| compound | space group | case | theory | remark | result |
|---|---|---|---|---|---|
| wurtzite GaN | P63mc | P on N's site next to interstitial Be, charge +2, Cs symmetry | HSE06 at r2SCAN's lattice | - | interatomic distance d_Be–N from the defect Be, averaged over 3 adjacent N atoms 1.700 Å |
| substrate-free Hf0.5Zr0.5O2 film with a thickness of 6 cation layers, cut parallel to the (001) plane of the polar Pca21 crystal | - | polar axis c, Hf and Zr in alternate planes, 1×2 cell, with 2 × (OH⁻ added on the positive face and H⁺ added on the negative face), doped with 2 In for Hf and 1 O vacancy per 53 Å² cell, dopants in the middle layers | r2SCAN+rVV10 | not checked against measurements; sensitive to the arrangement of H; the k-mesh can miss a band edge | ionisation energy EI on the P+ side 6.79 eV; ionization energy of the negative polar surface 7.09 eV; Eea (positively polarised face) 2.65 eV; electron affinity E_vac − EC on the side with negative bound polarization charge 2.95 eV; computed Eg (counting any surface states) 4.14 eV |